* orthorhombic CsCuZnSe₂ in Cmme: GW (G0W0@r2SCAN) calculated smallest direct gap 2.944 eV
* 1T-TiS₂, uniaxially strained by +1% along [0001]: r²SCAN (remark: doubtful: the gap is so narrow that the bands may be crossed or inverted) calculated smallest direct gap 0.633 eV